Calculated properties

According to TASK on r2SCAN+rVV10 geometries, a (001)-oriented ferroelectric KNbO3 film (P4mm) sandwiched between short-circuited TiC(001) electrodes (17 cation planes thick, ending in KO, rock-salt TiC strained to fit the film, abrupt single-domain model) (remark: the same calculation in HSE06 missed its lab check; the electrode is strained by up to 8.1%; sensitive to the k-mesh; carriers spilled into the film in r2SCAN+rVV10, so barriers and fields reflect a pinned band edge, not the interface) has an EC − EF at the interface that the polarisation points away from of 0.39 eV, an electron barrier height for polarization directed toward the interface of -0.56 eV, a p-type Schottky barrier with polarisation pointing away from the interface of 2.04 eV and a Schottky barrier for holes ΦBp (P toward the contact) of 2.99 eV.

According to transition-state theory on optB88-vdW//r2SCAN+rVV10, the reaction SiPh(OMe)3 → SiPh(OMe)2* + OMe* (SiPh(OMe)3 = trimethoxy(phenyl)silane) on amorphous Al2O3 with 7.2 OH/nm² (2.22 nm² cell, gas at 10 Pa) (remark: r2SCAN+rVV10 missed its lab check on sticking probabilities; a product has no bond to the surface, and might desorb; one patch of a glass that a learned potential made; the product can fall back, so it assumes a further step that takes 1 s; the slab has a lower form; with estimated vibrations) has a base-10 logarithm of the per-site net rate in s⁻¹ at 150 °C, assuming no competing reactions of -5.6, a base-10 logarithm of the per-site net rate in s⁻¹ at 250 °C, assuming no competing reactions of -5.0, a base-10 logarithm of the per-site net rate in s⁻¹ at 350 °C, assuming no competing reactions of -6.8 and a base-10 logarithm of the per-site net rate in s⁻¹ at 450 °C, assuming no competing reactions of -8.2.